First-principles data

HISS run on trigonal HgAsP (11-20) (P3m1), 7.0 Å thin film finished: theoretical direct band gap = 0.773 eV